{"formula": "Mn2NiCuN", "sg": "P4/mmm", "xc": "r2SCAN", "Im ε_inter at ħω = 0.5 eV": 32, "Im ε_inter at ħω = 0.75 eV": 17, "Im ε_inter at ħω = 1 eV": 17, "Im ε_inter at ħω = 1.25 eV": 19, "Im ε_inter at ħω = 1.5 eV": 15, "Im ε_inter at ħω = 2 eV": 15}
{"formula": "Ag2FeTeO6", "sg": "R-3", "xc": "HSE06", "calculated single-spin-channel band gap [eV]": 3.02}
{"formula": "NaDyNiWO6", "sg": "P2_1", "xc": "HSE06", "remark": "4f moments left out", "maximum absolute site-projected moment within Ni spheres [μ_B]": 1.72}
{"formula": "HfGa2Al", "sg": "I-4m2", "xc": "r2SCAN", "elastic tensor component C11 [GPa]": 204, "elastic tensor component C12 [GPa]": 107, "elastic tensor component C13 [GPa]": 49.8, "elastic tensor component C33 [GPa]": 221, "elastic tensor component C44 [GPa]": 90.6, "elastic tensor component C66 [GPa]": 134}
{"formula": "La2RhIr4Ge3", "sg": "P-4m2", "xc": "r2SCAN", "bare intraband plasma frequency ħω_p [eV]": 2.45, "minimum unscreened ħω_p over polarizations [eV]": 1.76, "energy of the lowest plasmon mode [eV]": 15.10, "absorptance averaged over the solar spectrum in the opaque limit [%]": 46, "T_lum (film thickness 10 nm) [%]": 28, "energy width ΔE of the hyperbolic window [eV]": 0.00}
{"formula": "La8CoCu2", "sg": "C2/m", "xc": "r2SCAN", "absolute value of eQV_zz/h at the copper nucleus [MHz]": 18.2, "highest nuclear quadrupole resonance frequency of copper [MHz]": 9.62}
{"formula": "HgInUBr6", "sg": "P-31c", "xc": "r2SCAN+U", "magnetization M [Bohr magnetons per atom]": 0.00}
{"formula": "Ti2Zn5Ge", "sg": "Pbam", "xc": "r2SCAN", "⟨ε_2^inter⟩ (800–2500 nm)": 27}
{"formula": "Ti5Ni6Al", "sg": "Immm", "xc": "r2SCAN", "magnetization M [Bohr magnetons per atom]": 0.00}
{"formula": "PdAu7", "sg": "Fm-3m", "xc": "r2SCAN", "palladium 4d density of states at the Fermi energy per eV per palladium atom": 0.22, "gold 5d density of states at the Fermi energy per eV per gold atom": 0.098}
{"formula": "NaAlB14", "sg": "Imma", "xc": "r2SCAN", "EFG V_zz (Na) [×10²¹ V/m²]": 1.09, "sodium electric field gradient (EFG) asymmetry parameter": 0.28, "absolute value of eQV_zz/h at the sodium nucleus [MHz]": 2.75, "highest nuclear quadrupole resonance frequency of sodium [MHz]": 1.39, "EFG V_zz (Al) [×10²¹ V/m²]": 4.93, "aluminum electric field gradient (EFG) asymmetry parameter": 0.91}
{"formula": "K2CdSeS", "sg": "P2_1/m", "xc": "r2SCAN+rVV10", "energy above hull (E_hull) [meV/atom]": 48, "energy of cohesion [eV per atom]": 2.92, "mass per unit volume [g/cc]": 3.33}